{"formula": "C22H8F8", "sg": "P-1", "case": "self-trapped electron", "xc": "r2SCAN+rVV10", "remark": "the carrier may be free", "stabilisation energy of the self-trapped state [eV]": 0.17, "level depth from the CBM (E_CBM − E) [eV]": 0.41, "strain energy of the distorted lattice [eV]": 0.24}
{"formula": "Rb2NaHoF6", "sg": "I4/m, tetragonal", "case": "small electron polaron", "xc": "r²SCAN", "remark": "no self-trapped carrier was found", "stabilisation energy of the self-trapped state [eV]": 0.00}
{"formula": "BiSb3Te6", "sg": "R-3m, rhombohedral", "case": "small hole polaron", "xc": "r2SCAN+rVV10", "remark": "no self-trapped carrier was found", "stabilisation energy of the self-trapped state [eV]": 0.00}
{"formula": "YMgAlSe4", "sg": "Imma", "case": "self-trapped hole", "xc": "r2SCAN+rVV10", "remark": "no self-trapped carrier was found", "stabilisation energy of the self-trapped state [eV]": 0.00}
{"formula": "Y4GeO8", "sg": "Pnma, orthorhombic", "case": "small electron polaron", "xc": "r²SCAN", "stabilisation energy of the self-trapped state [eV]": 0.99, "level depth from the CBM (E_CBM − E) [eV]": 3.03, "strain energy of the distorted lattice [eV]": 2.04}
{"formula": "AsSe2", "sg": "C2", "case": "self-trapped electron", "xc": "r2SCAN+rVV10", "stabilisation energy of the self-trapped state [eV]": 0.11, "level depth from the CBM (E_CBM − E) [eV]": 0.78, "strain energy of the distorted lattice [eV]": 0.67}
{"formula": "InVO4", "sg": "Cmcm, orthorhombic", "case": "small electron polaron", "xc": "r²SCAN", "stabilisation energy of the self-trapped state [eV]": 0.50, "level depth from the CBM (E_CBM − E) [eV]": 1.41, "strain energy of the distorted lattice [eV]": 0.91, "hopping barrier [eV]": 0.28}
{"formula": "Li2HfF6", "sg": "P-31m", "case": "self-trapped electron", "xc": "r²SCAN", "stabilisation energy of the self-trapped state [eV]": 1.51, "level depth from the CBM (E_CBM − E) [eV]": 3.20, "strain energy of the distorted lattice [eV]": 1.69, "hopping barrier [eV]": 0.50}
{"formula": "kermesite (Sb2OS2)", "sg": "P-1", "case": "self-trapped hole", "xc": "r2SCAN+rVV10", "remark": "no self-trapped carrier was found", "stabilisation energy of the self-trapped state [eV]": 0.00}
{"formula": "Cu2Ga2Te3S", "sg": "C2, monoclinic", "case": "small hole polaron", "xc": "r2SCAN+rVV10", "remark": "no self-trapped carrier was found", "stabilisation energy of the self-trapped state [eV]": 0.00}
{"formula": "4M-YSeF", "case": "small hole polaron", "xc": "r²SCAN", "remark": "no self-trapped carrier was found", "stabilisation energy of the self-trapped state [eV]": 0.00}
{"formula": "CsNaTe", "sg": "P4/nmm", "case": "self-trapped electron", "xc": "r2SCAN+rVV10", "remark": "no self-trapped carrier was found", "stabilisation energy of the self-trapped state [eV]": 0.00}
{"formula": "double perovskite Ba2DySbO6", "case": "small electron polaron", "xc": "r²SCAN", "stabilisation energy of the self-trapped state [eV]": 0.63, "level depth from the CBM (E_CBM − E) [eV]": 2.11, "strain energy of the distorted lattice [eV]": 1.48}
{"formula": "Be2GeSiAs4", "sg": "I-4, tetragonal", "case": "small hole polaron", "xc": "r²SCAN", "remark": "no self-trapped carrier was found", "stabilisation energy of the self-trapped state [eV]": 0.00}
{"formula": "AgVO3·H2O", "sg": "Pnma, orthorhombic", "case": "small electron polaron", "xc": "r2SCAN+rVV10", "stabilisation energy of the self-trapped state [eV]": 0.48, "level depth from the CBM (E_CBM − E) [eV]": 1.08, "strain energy of the distorted lattice [eV]": 0.60, "hopping barrier [eV]": 0.07}
{"formula": "Ca6Sb2AsP", "sg": "P21/c", "case": "self-trapped hole", "xc": "r2SCAN+rVV10", "stabilisation energy of the self-trapped state [eV]": 0.03, "energy level above the valence band maximum [eV]": 0.36, "strain energy of the distorted lattice [eV]": 0.33}